Within r²SCAN+rVV10, bis(cyclopentadienyl)ruthenium adsorbed on a full inhibitor layer of acetylacetone (enol) (bound by Hacac → C5H7O2* + ½ H2; 3.4 per nm²) on bare TiN(100) slab (supercell area of 1.78 nm²) is found to have an interatomic distance of the closest molecule–inhibitor hydrogen–hydrogen pair of 2.20 Å, a vertical distance of the precursor's Ru above the undisturbed layer's highest heavy atom of 3.4 Å and a q_Bader of the adsorbed molecule of 0.00 e.
Within r2SCAN, an O atom (bonded to 2 In and 2 Ga; 3.43 Å from the defect) at an O vacancy holding one H (charge -1; as H on metal; the missing O was bonded to 3 In and 1 Ga; nearest metals In at 2.0 Å, Ga at 2.1 Å, In at 2.2 Å, In at 2.4 Å and Ga at 3.2 Å) in amorphous InGaO_x (In/Ga = 1/1) (remark: such values missed their lab check; a learned potential made the glass; it may ionize in a larger cell; metals trap two of the electrons, and in HSE06 such forms are almost never as stable as charge +1) is found to have a ¹⁷O quadrupolar coupling constant C_Q of 3.01 MHz and a quadrupolar asymmetry parameter η_Q of 0.09.
Within r²SCAN+rVV10//rev-vdW-DF2, Ir adatoms on the Si-terminated (011) surface of IrSi (axes b < a < c) (A = 1.57 nm²) (remark: not checked against measurements; at best metastable in rev-vdW-DF2; lies above a mixture of thinner and denser layers in rev-vdW-DF2; may be far too high, as forms that rebuild the surface were set aside) is found to have an E_f per adsorbate at 15.3 nm⁻² (average, referenced to bulk Ir) of 0.60 eV.
an isolated pair of neutral Tc and Pt atoms (lowest electronic state found, relative to the separate atoms) was studied in scalar-relativistic MP2 (remark: not checked against measurements), where its interaction energy ΔE_int at 0.4 Å equals 7642.9 eV.
P at the (10-12)[1-210] symmetric tilt grain boundary in hcp Ru (substituting for Ru, 5.84 solute atoms per nm²) was studied in r2SCAN, where its shortest phosphorus-ruthenium distance equals 2.39 Å, its nearest-neighbor P-P distance (shortest) equals 2.70 Å, its Bader charge on the phosphorus solute equals -0.17 e and its segregation-induced normal expansion of the grain boundary, relative to the undecorated boundary equals -0.27 Å.
Within PBE0-D3(BJ)/SMD//B3LYP-D4, the aqueous cleavage of the Ge-H bond of GeF3-H by HF (3 further explicit waters, etchant at 1 mol/L, associative path) (remark: this method missed its lab check; ωB97M-V's barriers for Ge and SiGe are far above those from measured etch rates) is found to have a Δ‡G at 25 °C (greatest increase from the reactants or any preceding local minimum) of 86.0 kJ/mol and a base-10 logarithm of the per-bond Eyring rate in s⁻¹ at 25 °C and an etchant concentration of 1 mol L⁻¹ of -2.3.
the gas-phase reaction Al(C2H5)2Cp → Al(C2H5)(CH2)Cp + CH3 was studied in a collision-limit estimate on CCSD(T)//PBE0-D3(BJ) with Lindemann falloff (remark: not checked against measurements), where its log10 of an upper bound on the rate constant in s⁻¹ at 300 °C, in 100 Pa of N2 equals -11.8.
Within rev-vdW-DF2, the band of the N-H stretch of weakly hydrogen-bonded NH bonded to two Si (one mode per cell) at the reacting site after the step N-H* + SiH2I2 → N-SiH2I* + HI on β-Si3N4(0001) covered with NH2 (6.0 nm⁻²) and NH (6.0 nm⁻²) (simulation cell of 1.5 nm²) (remark: not checked against measurements; the product may have lower forms) is found to have an infrared intensity per cell for polarization perpendicular to the surface of 14 km/mol.
Within r²SCAN-D4//PBE0-D3(BJ), the gas-phase reaction [Bi(OiPr)3]2 → 2 Bi(OiPr)3 (remark: not checked against measurements) is found to have a dissociation enthalpy ΔH at 298 K of 79.4 kJ/mol.
Within HSE06 ΔSCF on r²SCAN+rVV10 geometries, a surface In atom (bonded to 3 P, and to O of the adsorbate; 0.5 Å below the adsorbate-free surface's top heavy atom) beside intact adsorbed acetic acid on clean (110) surface of InP (0.68 nm⁻² coverage) (remark: its lab check passed, but had no case like this) is found to have an In 3d5/2 chemical shift referenced to the substrate's own In 3d5/2 line of 0.11 eV.
An In atom (neighbours O at 2.09, 2.15, 2.16 and 2.16 Å; nearest metal Zn at 2.91 Å; 1.85 Å from the defect) with the most spin in its sphere at an O vacancy (charge +1; the missing O was bonded to 3 In and 1 Zn; nearest metals In at 1.9 Å, Zn at 2.2 Å, In at 2.5 Å, In at 2.8 Å and In at 2.9 Å) in a-InGaZnO4 (low density, 5.53 g/cc) was studied in HSE06 on r²SCAN geometries (remark: a learned potential made the glass; this form is never the stable one in HSE06), where its local s spin magnetization inside the PAW sphere equals 0.094 electrons, its p contribution to the atom's net spin in its projector augmented-wave (PAW) sphere equals 0.061 electrons and its local d spin magnetization in the PAW sphere equals 0.015 electrons.
the gas-phase dissociation BCl(NEtMe)⁺ → B(NEtMe)⁺ + Cl was studied in ωB97M-V//ωB97X-D3(BJ) (remark: not checked against measurements), where its E_diss at 0 K equals 5.64 eV.
Within PBEsol, vacancy-compensated Sb-doped Pca2₁ Hf0.5Zr0.5O2, Sb on 6.25% of cation sites and vacancies on 1.56% of O sites (zero external stress, one Hf15Zr15Sb2O63 SQS supercell, one domain, index 1 for the long axis and 3 for the polar axis, pointing along P relative to fluorite) (remark: not checked against measurements) is found to have a C11 of 348 GPa, a C22 of 351 GPa, a C33 of 347 GPa, a C23 of 117 GPa, a C13 of 109 GPa and a C12 of 139 GPa.
Within HSE06 on r²SCAN geometries, an O atom (bonded to 3 In; 3.11 Å from the defect) at interstitial H (charge -1; as H on metal; nearest metals In at 1.9 Å, In at 2.1 Å, In at 3.6 Å, In at 3.7 Å and In at 3.8 Å) in amorphous InZnO_x (In/Zn = 2/1) (remark: such values missed their lab check; a learned potential made the glass; usually not the lowest form at this charge) is found to have a ¹⁷O quadrupolar coupling constant C_Q of 4.97 MHz.
The band of the symmetric Mo-O stretch of O bonded to Mo (one mode per cell) at the reacting site after the step C-H* + MoO2Cl2 → C-MoO2Cl* + HCl on hydrogen-terminated diamond (111) surface with one H on each surface C (simulation cell of 0.9 nm²) was studied in r²SCAN+rVV10 (remark: the product may have lower forms), where its average length of the bonds undergoing the stretching vibration equals 1.684 Å and its Cartesian IFC between the bonded atoms in the bond direction equals 49.3 eV/Å².
Al self-adatom on fcc Al(331) (ideal truncation of the bulk crystal) was studied in r²SCAN + transition-state theory with r²SCAN vibrations (remark: this method missed its lab check), where its log10[D_d (cm²/s)] across [-110] at T = 300 °C equals -8.6, its log10 δD_s (cm³/s) at 100 °C, ⊥ [-110] equals -24.0, its log10 δD_s (cm³/s) at 300 °C, ⊥ [-110] equals -19.0 and its log10 δD_s (cm³/s) at 400 °C, ⊥ [-110] equals -17.6.